Calculated properties

crystal, symmetry, theory, maximum long-time d-shell magnetic moment in the paramagnetic phase [μB], maximum equal-time d-shell moment [μB], quasiparticle mass renormalization
Fe5Ge3, I4/mcm, PBEsol+DMFT, 1.484, 2.194, 3.363